{"formula": "Co₂WNb₂Ti", "sg": "I4mm, No. 107", "xc": "HSE", "density of states within about 0.4 eV of the Fermi level [states/eV per atom]": 0.707}
{"formula": "ScHf2ZrN4", "sg": "P2/m", "case": "neutral N vacancy (next to 3 Hf, 1 Sc and 2 Zr), 32-atom cell", "xc": "SG4", "density of states within about 0.4 eV of the Fermi level [states/eV per atom]": 0.282}
{"formula": "MnP-type PdSi", "case": "cobalt replacing palladium, 1 in 16", "xc": "HSE", "density of states within about 0.4 eV of the Fermi level [states/eV per atom]": 0.216}
{"formula": "Mo₂P₃", "sg": "Amm2, No. 38", "xc": "LDA", "density of states within about 0.4 eV of the Fermi level [states/eV per atom]": 0.224}
{"formula": "Pd₆NbSb", "sg": "P4/mmm, No. 123", "xc": "r2SCAN+SOC", "density of states within about 0.4 eV of the Fermi level [states/eV per atom]": 0.569}
{"formula": "Cr₃Hf₄C₂N₅", "sg": "R3m, No. 160", "case": "sulfur replacing nitrogen (site 1 of 5), 20% S", "xc": "TASK", "density of states within about 0.4 eV of the Fermi level [states/eV per atom]": 0.400, "spin polarisation near the Fermi level [%]": 63.80, "net spin moment of the cell [μB]": 9.341, "largest spin moment on one atom [μB]": 3.434}
{"formula": "V4Al5", "sg": "I4/mmm", "case": "W substituting for V, 1 in 12", "xc": "HSE", "density of states within about 0.4 eV of the Fermi level [states/eV per atom]": 0.464}
{"formula": "Al₅Ru₆P", "sg": "Immm, No. 71", "case": "neutral aluminum on the ruthenium site (next to 6 Al, 2 P and 6 Ru), 24-atom cell", "xc": "r²SCAN", "density of states within about 0.4 eV of the Fermi level [states/eV per atom]": 0.259}
{"formula": "SnNiY", "sg": "P31m, No. 157", "xc": "GGA-PBEsol", "density of states within about 0.4 eV of the Fermi level [states/eV per atom]": 0.439}
{"formula": "Fe₃O₄", "sg": "Amm2, No. 38", "experimental value": "Fe3O4 (Fd-3m): ordered moment = 3.82 μB (for Fe, A site, polarized neutron diffraction)", "xc": "HSE", "density of states within about 0.4 eV of the Fermi level [states/eV per atom]": 0.148, "largest spin moment on one atom [μB]": 3.969}
{"formula": "AgLa₄Mg₃", "sg": "P4/mmm, No. 123", "case": "neutral lanthanum-site vacancy (8-fold site), 32-atom cell", "xc": "optPBE-vdW", "density of states within about 0.4 eV of the Fermi level [states/eV per atom]": 1.151}
{"formula": "Ti3AlC2", "sg": "P63/mmc", "case": "Au substituting for Al, 1 in 8", "xc": "r2SCAN+rVV10", "density of states within about 0.4 eV of the Fermi level [states/eV per atom]": 0.332}
{"formula": "Zn₄CaGe₃", "sg": "P4/mmm, No. 123", "xc": "optB86b-vdW", "density of states within about 0.4 eV of the Fermi level [states/eV per atom]": 0.209}
{"formula": "Al₈NiCoPt₂Ru₄", "sg": "I4/mmm, No. 139", "xc": "GGA-PBEsol", "density of states within about 0.4 eV of the Fermi level [states/eV per atom]": 0.386, "spin polarisation near the Fermi level [%]": -2.15, "largest spin moment on one atom [μB]": 0.567, "energy of mixing from Ru2PtCoAl4 and Ru2PtNiAl4 in the P4/mmm structure [meV/atom]": -1.622}
{"formula": "Ni₃Pt₂Fe₃", "sg": "P4mm, No. 99", "case": "neutral hydrogen interstitial, 32-atom cell", "xc": "BEEF-vdW", "density of states within about 0.4 eV of the Fermi level [states/eV per atom]": 0.918, "spin polarisation near the Fermi level [%]": -52.38, "net spin moment of the cell [μB]": 44.49, "largest spin moment on one atom [μB]": 2.928}
{"formula": "Ta₂Ti₃Ge₃", "sg": "P6₃/mcm, No. 193", "case": "neutral germanium-site vacancy, 32-atom cell", "xc": "mBEEF", "density of states within about 0.4 eV of the Fermi level [states/eV per atom]": 0.677}
{"formula": "MoNbSSe₃", "sg": "Pmm2, No. 25", "case": "neutral molybdenum on the niobium site (next to 6 Se), 24-atom cell", "xc": "HISS", "density of states within about 0.4 eV of the Fermi level [states/eV per atom]": 0.282}
{"formula": "Al₃NiY₃", "sg": "P1̄, No. 2", "case": "neutral aluminum-site vacancy (next to 2 Al and 3 Ni), 28-atom cell", "xc": "vdW-DF-C09", "density of states within about 0.4 eV of the Fermi level [states/eV per atom]": 0.888}
{"formula": "Ag₂Mg₉Sr", "sg": "P6/mmm, No. 191", "case": "copper replacing silver, 1 in 12", "xc": "r²SCAN", "density of states within about 0.4 eV of the Fermi level [states/eV per atom]": 0.390}
{"formula": "Al₄AuRu₃", "sg": "Pmmm, No. 47", "case": "gallium replacing aluminum (next to 6 Al and 8 Ru), 1 in 16", "xc": "HSE", "density of states within about 0.4 eV of the Fermi level [states/eV per atom]": 0.158}
{"formula": "HfTaW2Si2", "sg": "Fmm2", "xc": "rev-vdW-DF2", "density of states within about 0.4 eV of the Fermi level [states/eV per atom]": 0.671}
{"formula": "Zn₂AgMg₅", "sg": "Fmmm, No. 69", "case": "neutral silver-site vacancy, 32-atom cell", "xc": "TM", "density of states within about 0.4 eV of the Fermi level [states/eV per atom]": 0.340}
{"formula": "Sn₇Co₃", "sg": "Im3̄m, No. 229", "xc": "MS0", "density of states within about 0.4 eV of the Fermi level [states/eV per atom]": 0.425}
{"formula": "TiMo3S2Te6", "sg": "Pm", "case": "Fe substituting for Mo (next to 2 S and 4 Te), 1 in 6", "xc": "rVV10", "density of states within about 0.4 eV of the Fermi level [states/eV per atom]": 0.538, "spin polarisation near the Fermi level [%]": 9.06, "net spin moment of the cell [μB]": 1.68, "largest spin moment on one atom [μB]": 1.752}